{"compound": "BaMgBiF", "space_group": "P4/nmm", "method": "PET-OMAD-S (machine-learned potential)", "bulk modulus [GPa]": 36}